| compound | case | functional | remark | initial-state Zn 1s core-level binding energy shift relative to the Zn average in the defect-free film [eV] | defect-induced initial-state shift in the Zn 1s binding energy of the same atom [eV] |
|---|---|---|---|---|---|
| amorphous InGaZnO<sub>4</sub> (a-InGaZnO<sub>4</sub>) | Zn atom (bonded to 4 O; 2.91 Å from the defect) at interstitial H (charge -1; as H on metal; nearest metals Ga at 1.6 Å, Ga at 2.6 Å, In at 2.7 Å, Zn at 2.9 Å and Ga at 3.0 Å) | r²SCAN | not checked against measurements; a learned potential made the glass; usually not the lowest form at this charge; without the cell's charged background, about 0.2 eV higher per unit of positive charge; with the core hole its sign may differ | 0.05 | 0.00 |